Simulation summary

* magnesium orthogermanate [Fd-3m, #227], +1.5% biaxial strain parallel to (001): PBEsol (remark: doubtful) hole effective mass (harmonic mean over directions) 0.889 m0
* cubic boron arsenide, -1.6% biaxial strain parallel to (111): PBE hole effective mass (harmonic mean over directions) 0.241 m0
* ordered In0.5Ga0.5P [P3m1, #156], cell parameters taken from InAlP2: r2SCAN+rVV10 hole effective mass (harmonic mean over directions) 0.244 m0
* zinc-blende AlP [F-43m], +1% biaxial strain in the (001) plane, other dimensions held: PBE hole effective mass (harmonic mean over directions) 0.347 m0
* ZnSiN2 [R-3m]: LDA hole effective mass (harmonic mean over directions) 0.663 m0
* GaAlP2 [P-4m2]: optB88-vdW hole effective mass (harmonic mean over directions) 0.270 m0
* rock-salt lithium chloride [Fm-3m, #225]: PBEsol (remark: doubtful) hole effective mass (harmonic mean over directions) 1.107 m0
* zinc-blende ZnS [F-43m, #216], +3% biaxial strain parallel to (001): optB88-vdW hole effective mass (harmonic mean over directions) 0.362 m0, ΔE vs. the undeformed cell 8.763 meV per atom, avg. in-plane stress (+ = tension) 2.361 GPa [measured: unstrained ZnS (zincblende, F-43m): hole mass 0.59 m_e (300 K)]
* greenockite (cadmium sulfide), at p = 4.5 GPa: r2SCAN hole effective mass (harmonic mean over directions) 0.387 m0 [measured: CdS (P63mc) at ambient pressure: hole mass 0.8 m_e (density-of-states)]
* zinc-blende boron phosphide, at p = 6 GPa: PBE hole effective mass (harmonic mean over directions) 0.282 m0
* Sc2GaN3 [Immm]: PBE hole effective mass (harmonic mean over directions) 0.438 m0
* PbHCl [P4/nmm, #129]: PBEsol hole effective mass (harmonic mean over directions) 0.370 m0, shear modulus (VRH average) 22.21 GPa, VRH Young's modulus 57.68 GPa, elastic constant C11 83.32 GPa, elastic constant C12 41.33 GPa
* zinc-blende magnesium telluride: r2SCAN hole effective mass (harmonic mean over directions) 0.466 m0
* SnSiO4 [Cmmm]: r2SCAN hole effective mass (harmonic mean over directions) 1.371 m0
* RbLaS2 [R-3m], on the lattice of KLaS2: TASK (remark: doubtful) hole effective mass (harmonic mean over directions) 1.297 m0
* TiPdGe [F-43m]: PBEsol hole effective mass (harmonic mean over directions) 0.836 m0, shear modulus (VRH average) 54.69 GPa, VRH Young's modulus 146.2 GPa, elastic constant C11 193.4 GPa, elastic constant C12 127.6 GPa
* potassium lanthanum sulfide [R-3m, #166]: TPSS hole effective mass (harmonic mean over directions) 0.780 m0
* perovskite potassium magnesium fluoride [Pm-3m, #221]: PBEsol (remark: doubtful) hole effective mass (harmonic mean over directions) 2.450 m0
* Mo2SrBaO8 [I-4, #82]: LDA (remark: doubtful) hole effective mass (harmonic mean over directions) 2.481 m0
* TiSiC2 [R3m]: LDA hole effective mass (harmonic mean over directions) 1.370 m0
* LaYO3 [P3m1]: WC (remark: doubtful) hole effective mass (harmonic mean over directions) 1.128 m0
* ordered Sc0.5Ga0.5N [P3m1, #156]: PBE hole effective mass (harmonic mean over directions) 2.369 m0
* Bi2Tl2Te3Se [Cm, #8]: PBE hole effective mass (harmonic mean over directions) 0.174 m0, E_mix (ref. TlBiSe2 and TlBiTe2, both R-3m) 5.263 meV per atom
* Al2InSb3 [I-4m2, #119]: PBEsol hole effective mass (harmonic mean over directions) 0.118 m0